compound & space group & case & method & remark & result \\
\hline
orthorhombic Al$_{4}$NbTi & Amm2 & - & PBEsol & - & DOS near E$_{F}$ (about ±0.2 eV) 0.416 states/eV per atom \\
rhombohedral ordered Cs$_{0.25}$K$_{0.75}$Cl & R$\bar{3}$m & -2.4% uniaxial strain along [11-20] & PBE+D3(BJ) & - & electron effective mass 0.44 m_0 \\
tetragonal Ti$_{4}$CdP$_{4}$S & I4/mmm & - & PBEsol & - & elastic stiffness c33 290.2 GPa; elastic stiffness c44 6.52 GPa \\
matlockite-type BaFI & - & +1.6% uniaxial strain along [100] & PBEsol+D3(BJ) & doubtful & orientationally averaged effective hole mass (harmonic average) 0.883 m_0 \\
tetragonal CaRb$_{2}$H$_{4}$ & I4/mmm & - & rVV10 & - & min. optical phonon freq. at Γ (imag. as negative) 60.91 cm⁻¹ \\
Ba2BiTaO6 & I4/m & -1.2% uniaxial strain along [001] & PET-OMAD-S (machine-learned potential) & - & min. optical phonon freq. at Γ (imag. as negative) -67.72 cm⁻¹ \\
orthorhombic ordered Ta$_{0.125}$Nb$_{0.875}$N & Fmm2 & - & PBEsol & - & a-axis lattice constant 5.866 angstrom; length of lattice vector b 11.43 angstrom; lattice parameter c 10.16 angstrom; theoretical density 9.198 g/cc; average nearest-neighbor distance ⟨d$_{NN}$⟩ 2.210 angstrom; shortest Nb–neighbor distance in the first coordination shell 2.212 angstrom \\
monoclinic ordered Na$_{0.6}$Li$_{0.4}$Cl & C2/m & - & PBEsol & - & electron effective mass 0.42 m_0 \\
Si3GeSn2 & Imm2 & +0.5% biaxial strain in the (001) plane & GFN1-xTB (tight binding) & - & volume per atom 25.6 Å^3/atom \\
trigonal ordered GaTe$_{0.5}$Se$_{0.5}$ & P3m1 & - & PET-MAD-S 1.6+D3(BJ) (machine-learned potential) & - & enthalpy of formation -0.54 eV atom⁻¹ \\
tetragonal NbCrO$_{4}$ & I$\bar{4}$m2 & +3% biaxial strain in the (001) plane & LDA+U & - & net spin moment 0.50 μ_B/atom \\
rhombohedral ordered Mg$_{0.5}$Zn$_{0.5}$SiO$_{3}$ & R3 & - & MACE-MPA-0+D3(BJ) (machine-learned potential) & - & enthalpy of formation -2.68 eV atom⁻¹ \\